First-principles data

Calculations on LiTi2Rh4In [P4/mmm] with linear response in r²SCAN yield a r2SCAN electron-phonon coupling strength of 0.09.
With linear response in r²SCAN, we obtain for Sc2TcBe [Fm-3m] a r2SCAN electron-phonon coupling strength of 0.62.
With linear response in r²SCAN, we obtain for Sr2Rh3Ir2B4 [Fmmm] a r2SCAN electron-phonon coupling strength of 0.82.
With linear response in r²SCAN, we obtain for KPtTl [Pnma] a r2SCAN electron-phonon coupling strength of 0.22.